Calculated properties

* the reactant complex of the gas-phase oxidative addition Ir(C2H4)Cp + HI → IrH(C2H4)CpI, singlet: ωB97M-V//ωB97X-D3(BJ) (remark: not checked against measurements) H(298 K) − ΣH(free reactants, 298 K) -78.8 kJ mol⁻¹
* reactant complex of the gas-phase protolysis IrCp(CO)2 + HCOOH → Ir(HCOO)(CO)2 + CpH, in the singlet electronic state: r2SCAN-D4//ωB97X-D3(BJ) (remark: not checked against measurements) H(298 K) − ΣH(free reactants, 298 K) -34.5 kJ mol⁻¹
* pre-reactive complex in the gas-phase reaction of WF₆ with HN(CH₃)₂ forming W(N(CH₃)₂)F₅ and HF, in the singlet electronic state: ωB97M-V//ωB97X-D3(BJ) (remark: not checked against measurements) H(298 K) − ΣH(free reactants, 298 K) -62.5 kJ mol⁻¹
* intermediate of the gas-phase ligand exchange Ir(acac)(CO)2 + BH3 → IrH(CO)2 + BH2OC(CH3)(CHC(CH3)(O)), singlet, with both the old and the new bonds; acac: acetylacetonate: ωB97M-V//ωB97X-D3(BJ) (remark: not checked against measurements) H(298 K) − ΣH(free reactants, 298 K) -56.5 kJ mol⁻¹
* the reactant complex of the gas-phase protolysis AlCl3 + (CH3)3CNH2 → Al((CH3)3CNH)Cl2 + HCl, singlet: PBE0-D3(BJ)//ωB97X-D3(BJ) (remark: not checked against measurements) H(298 K) − ΣH(free reactants, 298 K) -176.9 kJ mol⁻¹
* pre-reactive complex of the abstraction MoO₂I₂ + CH₃ → MoO₂I + CH₃I in the gas phase, spin multiplicity 2: PBE0-D3(BJ)//ωB97X-D3(BJ) (remark: not checked against measurements) H(298 K) − ΣH(free reactants, 298 K) 3.1 kJ mol⁻¹
* reactant complex of the gas-phase reaction HfCpCl3 + SiF(OH)(OSiH3)2 → Hf(OSiF(OSiH3)2)CpCl2 + HCl, singlet; second reactant: a molecular model of a silanol beside a fluoride; surface modeled: silica: PW6B95-D3(BJ)//ωB97X-D3(BJ) (remark: not checked against measurements) H(298 K) − ΣH(free reactants, 298 K) -62.8 kJ mol⁻¹
* intermediate in the gas-phase formation of Ga(CH₃)₂Cl and Ti(CH₃)Cl₃ from Ga(CH₃)₃ and TiCl₄ via ligand exchange, on the singlet surface, new bonds made with the old ones still present: PW6B95-D3(BJ)//ωB97X-D3(BJ) (remark: not checked against measurements) H(298 K) − ΣH(free reactants, 298 K) -5.4 kJ mol⁻¹
* product complex of the gas-phase ligand exchange Ir(acac)(CO)2 + AlH3 → IrH(CO)2 + AlH2(acac), singlet; acac: acetylacetonate: r2SCAN-D4//ωB97X-D3(BJ) (remark: not checked against measurements) H(298 K) − ΣH(free reactants, 298 K) -147.1 kJ mol⁻¹
* PtCl(CO)₂···HCl product complex formed by gas-phase abstraction from PtCl₂(CO)₂ by atomic hydrogen, spin multiplicity 2: ωB97M-V//ωB97X-D3(BJ) (remark: not checked against measurements; strong spin-orbit coupling is left out) H(298 K) − ΣH(free reactants, 298 K) -127.5 kJ mol⁻¹
* the reactant complex of the gas-phase oxygen transfer Ir(EtCp) + N2O → IrO(EtCp) + N2, triplet: r2SCAN-D4//ωB97X-D3(BJ) (remark: not checked against measurements; strong spin-orbit coupling is left out) H(298 K) − ΣH(free reactants, 298 K) -160.6 kJ mol⁻¹
* the reactant complex of the gas-phase reaction HfCl4 + Si(OSiH3)3 → HfCl3 + SiCl(OSiH3)3, doublet; second reactant: a molecular model of an E′ centre, which is a threefold Si with an unpaired electron; surface modeled: silica: r2SCAN-D4//ωB97X-D3(BJ) (remark: not checked against measurements; strong spin-orbit coupling is left out) H(298 K) − ΣH(free reactants, 298 K) -46.7 kJ mol⁻¹
* intermediate species in the formation of WH(O)(BH₂O)Cl₂ from WO₂Cl₂ and BH₃ by gas-phase addition, on the singlet surface, new bonds made with the old ones still present: PBE0-D3(BJ)//ωB97X-D3(BJ) (remark: not checked against measurements) H(298 K) − ΣH(free reactants, 298 K) -106.9 kJ mol⁻¹
* initial complex formed between WOCl₄ and N₂H₄ in the gas phase before protolytic cleavage to WO(NH₂NH)Cl₃ and HCl, in the singlet electronic state: ωB97M-V//ωB97X-D3(BJ) (remark: not checked against measurements) H(298 K) − ΣH(free reactants, 298 K) -101.8 kJ mol⁻¹
* product complex of the gas-phase ligand exchange Pt(acac)2 + AlH(CH3)2 → PtH(acac) + Al(acac)(CH3)2, singlet; acac: acetylacetonate: PBE0-D3(BJ)//ωB97X-D3(BJ) (remark: not checked against measurements) H(298 K) − ΣH(free reactants, 298 K) -276.8 kJ mol⁻¹
* pre-reactive complex for the oxidative addition reaction PtCl₂(CO) + H₂O → PtH(OH)Cl₂(CO) in the gas phase, in the singlet electronic state: PBE0-D3(BJ)//ωB97X-D3(BJ) (remark: not checked against measurements) H(298 K) − ΣH(free reactants, 298 K) -130.3 kJ mol⁻¹